{"compound": "CdP2", "space_group": "Pna21", "system": "-1.5% uniaxial strain along [010]", "method": "DFT (r2SCAN)", "distance from cadmium to the furthest atom in its first coordination sphere [angstrom]": 2.605, "mean lateral strain ε_lat [%]": 0.493}
{"compound": "CdZn3Se3Te", "space_group": "Pmm2", "method": "hybrid DFT (HSE06)", "distance from cadmium to the furthest atom in its first coordination sphere [angstrom]": 2.647}
{"compound": "Pb3CdTe4", "space_group": "Pmmm", "system": "-1% biaxial strain in the (001) plane", "method": "DFT (r2SCAN)", "distance from cadmium to the furthest atom in its first coordination sphere [angstrom]": 3.206, "perpendicular strain ε⊥ along the (001) normal [%]": 0.694}
{"compound": "CdZn7Se2Te6", "space_group": "Pmm2", "system": "-1.6% biaxial strain in the (010) plane", "method": "DFT (r2SCAN)", "distance from cadmium to the furthest atom in its first coordination sphere [angstrom]": 2.769, "perpendicular strain ε⊥ along the (010) normal [%]": 1.239}
{"compound": "MnCd2I5Cl", "space_group": "Cm", "system": "under uniaxial strain of -3% in the [100] direction", "method": "r2SCAN+rVV10", "distance from cadmium to the furthest atom in its first coordination sphere [angstrom]": 3.033, "mean lateral strain ε_lat [%]": 0.931}
{"compound": "InCdTi10", "space_group": "C2/m", "system": "under uniaxial strain of -3% in the [100] direction", "method": "DFT (r2SCAN)", "distance from cadmium to the furthest atom in its first coordination sphere [angstrom]": 3.001, "mean lateral strain ε_lat [%]": 1.273}
{"compound": "Cd3PbS4", "space_group": "Cm", "system": "biaxial ε∥ = +2%, (100) plane", "method": "hybrid DFT (HSE06)", "distance from cadmium to the furthest atom in its first coordination sphere [angstrom]": 2.670, "perpendicular strain ε⊥ along the (100) normal [%]": -0.715}
{"compound": "HgCdSTe", "space_group": "Pmm2", "system": "biaxial ε∥ = -0.8%, (001) plane", "method": "DFT (r2SCAN)", "distance from cadmium to the furthest atom in its first coordination sphere [angstrom]": 2.810, "perpendicular strain ε⊥ along the (001) normal [%]": 1.233}
{"compound": "Hg2Cd2Mg2TeS5", "space_group": "C2", "system": "under uniaxial strain of -1.5% in the [010] direction", "method": "hybrid DFT (HSE06)", "distance from cadmium to the furthest atom in its first coordination sphere [angstrom]": 2.575, "mean lateral strain ε_lat [%]": 0.601}
{"compound": "CdZnSeTe", "space_group": "Pmm2", "method": "DFT (r2SCAN)", "distance from cadmium to the furthest atom in its first coordination sphere [angstrom]": 2.801}
{"compound": "CdMg3O4", "space_group": "Cmmm", "method": "DFT (r2SCAN)", "distance from cadmium to the furthest atom in its first coordination sphere [angstrom]": 2.282}
{"compound": "Cs2CaCd2Se4", "space_group": "C2/m", "system": "-3% biaxial strain in the (010) plane", "method": "DFT (r2SCAN)", "distance from cadmium to the furthest atom in its first coordination sphere [angstrom]": 2.757, "perpendicular strain ε⊥ along the (010) normal [%]": 2.064}
{"compound": "Cd3Be2STe4", "space_group": "Imm2", "method": "DFT (r2SCAN)", "distance from cadmium to the furthest atom in its first coordination sphere [angstrom]": 2.844}
{"compound": "Cd5Se3Te2", "space_group": "Imm2", "method": "hybrid DFT (HSE06)", "distance from cadmium to the furthest atom in its first coordination sphere [angstrom]": 2.839}
{"compound": "Cd2CaCs2S4", "space_group": "C2/m", "system": "under uniaxial strain of -1.2% in the [100] direction", "method": "DFT (r2SCAN)", "distance from cadmium to the furthest atom in its first coordination sphere [angstrom]": 2.661, "mean lateral strain ε_lat [%]": 0.267}
{"compound": "Zn2CdMgS4", "space_group": "Cm", "system": "biaxial ε∥ = +0.8%, (001) plane", "method": "DFT (r2SCAN)", "distance from cadmium to the furthest atom in its first coordination sphere [angstrom]": 2.540, "perpendicular strain ε⊥ along the (001) normal [%]": -0.892}
{"compound": "ZnCd5SeS3Te2", "space_group": "Cm", "system": "biaxial ε∥ = -2%, (010) plane", "method": "hybrid DFT (HSE06)", "distance from cadmium to the furthest atom in its first coordination sphere [angstrom]": 2.814, "perpendicular strain ε⊥ along the (010) normal [%]": 2.079}
{"compound": "CdZn3O2S2", "space_group": "C2", "system": "biaxial ε∥ = +3%, (001) plane", "method": "DFT (r2SCAN)", "distance from cadmium to the furthest atom in its first coordination sphere [angstrom]": 2.520, "perpendicular strain ε⊥ along the (001) normal [%]": -3.613}
{"compound": "Cd3MgSeTe3", "space_group": "Pmm2", "method": "DFT (r2SCAN)", "distance from cadmium to the furthest atom in its first coordination sphere [angstrom]": 2.832}
{"compound": "CdAuCsSe2", "space_group": "Cmme", "method": "DFT (r2SCAN)", "distance from cadmium to the furthest atom in its first coordination sphere [angstrom]": 2.705}
{"compound": "Cd3S2Se", "space_group": "Immm", "system": "at 1 GPa", "method": "hybrid DFT (HSE06)", "distance from cadmium to the furthest atom in its first coordination sphere [angstrom]": 2.818, "(V − V0)/V0 [%]": -1.267}
{"compound": "Sr2CdAsSb", "space_group": "Cmc21", "system": "+1% biaxial strain in the (010) plane", "method": "hybrid DFT (HSE06)", "distance from cadmium to the furthest atom in its first coordination sphere [angstrom]": 3.005, "perpendicular strain ε⊥ along the (010) normal [%]": -0.712}
{"compound": "CdCa2IBr5", "space_group": "Cm", "system": "under uniaxial strain of +1.2% in the [010] direction", "method": "r2SCAN+D3(BJ)", "distance from cadmium to the furthest atom in its first coordination sphere [angstrom]": 2.959, "mean lateral strain ε_lat [%]": -0.335}
{"compound": "Zn2CdS2Se", "space_group": "C222", "system": "biaxial ε∥ = +1%, (001) plane", "method": "hybrid DFT (HSE06)", "distance from cadmium to the furthest atom in its first coordination sphere [angstrom]": 2.579, "perpendicular strain ε⊥ along the (001) normal [%]": -0.832}
{"compound": "Mg2Cd3S5", "space_group": "Imm2", "system": "+1% biaxial strain in the (100) plane", "method": "DFT (r2SCAN)", "distance from cadmium to the furthest atom in its first coordination sphere [angstrom]": 2.562, "perpendicular strain ε⊥ along the (100) normal [%]": -0.950}
{"compound": "HgCdZn2S3Se", "space_group": "Pm", "system": "biaxial ε∥ = +2.4%, (001) plane", "method": "hybrid DFT (HSE06)", "distance from cadmium to the furthest atom in its first coordination sphere [angstrom]": 2.590, "perpendicular strain ε⊥ along the (001) normal [%]": -2.181}
{"compound": "In3Sc6CdMg2", "space_group": "C2/m", "system": "biaxial ε∥ = +1.2%, (100) plane", "method": "DFT (r2SCAN)", "distance from cadmium to the furthest atom in its first coordination sphere [angstrom]": 3.368, "perpendicular strain ε⊥ along the (100) normal [%]": -1.013}
{"compound": "Zn3CdSe2Te2", "space_group": "Cm", "system": "biaxial ε∥ = +1.2%, (001) plane", "method": "hybrid DFT (HSE06)", "distance from cadmium to the furthest atom in its first coordination sphere [angstrom]": 2.819, "perpendicular strain ε⊥ along the (001) normal [%]": -1.183}
{"compound": "Sn2CdZnP3As", "space_group": "P1", "system": "biaxial ε∥ = +2%, (001) plane", "method": "hybrid DFT (HSE06)", "distance from cadmium to the furthest atom in its first coordination sphere [angstrom]": 2.658, "perpendicular strain ε⊥ along the (001) normal [%]": -2.081}
{"compound": "Cd2STe", "space_group": "Pmn21", "system": "P = 1.5 GPa", "method": "hybrid DFT (HSE06)", "distance from cadmium to the furthest atom in its first coordination sphere [angstrom]": 2.808, "(V − V0)/V0 [%]": -2.917}
{"compound": "Cd4Hg2Se2TeS3", "space_group": "C2", "system": "at 4 GPa", "method": "hybrid DFT (HSE06)", "distance from cadmium to the furthest atom in its first coordination sphere [angstrom]": 2.741, "(V − V0)/V0 [%]": -6.413}
{"compound": "Zn3CdS4", "space_group": "Amm2", "method": "DFT (r2SCAN)", "distance from cadmium to the furthest atom in its first coordination sphere [angstrom]": 2.497}